Calculated properties

Q: What does PET-OMat-S (machine-learned potential) give for monoclinic ordered Hg0.75Cd0.25Se0.375S0.125Te0.5 (Pm, No. 6)?
A: The shear modulus (Hill average) is 13.62 GPa, the Young's modulus (Hill average) is 36.44 GPa, the highest zone-centre vibration of the computed cell is 219.7 cm⁻¹, the energy of mixing from Hg3CdSe2Te2 and Hg3CdS2Te2 in the R3m structure is -2.713 meV/atom, the Poisson's ratio (Hill average) is 0.337 and the longitudinal speed of sound in a polycrystal is 2.832 km/s.